Calculated properties

HSE12 gives Ag-site In in Ag2 Au1 Sn1 (space group P4/mmm, tetragonal) (1/16 substitution) an average DOS within approximately ±0.4 eV of the Fermi level of 0.245 states/eV per atom.
PET-OMat-S+D3(BJ) (machine-learned potential) predicts that neutral interstitial As in Al3 As6 Ga1 In2 (space group P3m1, trigonal) (36-site supercell, all Δμ = 0 relative to the elemental phases) has an E_f of 2.53 eV.
SG4 gives Zn-site In (site 2 of 5) in Au1 Y2 Zn7 (space group C222, orthorhombic) (1/21 substitution) an average DOS within approximately ±0.4 eV of the Fermi level of 0.526 states/eV per atom.
DFT-HSE06 predicts that the (010) surface plane of Ge4 Hf2 Mo3 (space group P2_1/c, monoclinic) (thickness t = 10.2 Å) has a WF of 3.79 eV.
HSEsol gives the (11-20) surface of LaPt2PdSi2 (space group P-3m1) (10.5 Å film) a WF of 4.31 eV.
DFT-HSE06 gives a neutral Zn vacancy defect (site 1 of 4) in Cd1 Mg3 O8 Zn4 (space group P3m1, trigonal) (48 atoms per supercell) a calculated widest DOS gap near the Fermi level EF of 1.423 eV and a max. atomic spin moment ms of 0.431 μB.
vdW-DF-C09 predicts that Ba3ZnHgP4 (space group Cm) has an enthalpy of formation of -0.92 eV per atom.
rVV10 gives the (110) surface plane of Au2 Nb2 Rh1 (space group Immm, orthorhombic) (thickness t = 9.3 Å) an average DOS within approximately ±0.2 eV of the Fermi level of 0.855 states/eV per atom.